Simulation summary

* nitrogen interstitial in the subsurface region of Mo(111), the most weakly bound atom of an adsorbed layer of 9.7 N atoms/nm² (5 per cell), with the others left on the surface, most stable site 2.15 to 4.3 Å deep: rev-vdW-DF2 (remark: the layer reconstructs the surface, and other reconstructions may be lower) wavenumber ν̃ of the lowest of three localised nitrogen vibrations in a static lattice 414 cm^-1, N vibrational frequency (second highest of three modes, frozen lattice) 528 cm^-1, N vib. freq. (fixed host, max. of 3 modes) 658 cm^-1